First-principles data

melt-quenched amorphous InGaZnO4 (quench rate 3 K/ps), O atom (of a hydroxyl; neighbours In at 2.11 Å (which has 6 O), In at 2.14 Å (6 O); H at 0.980 Å; 0.98 Å from the defect) at interstitial H (charge +1; as a hydroxyl; nearest metals In at 2.6 Å, Zn at 2.6 Å, In at 2.6 Å, Ga at 2.7 Å and Zn at 2.9 Å) / LAK ΔSCF on r²SCAN geometries (remark: a learned potential made the glass; includes a lasting rearrangement of the glass; without the cell's charged background, about 0.2 eV higher per unit of positive charge) / XPS chemical shift ΔEb of the O 1s level relative to its mean in the defect-free film 1.21 eV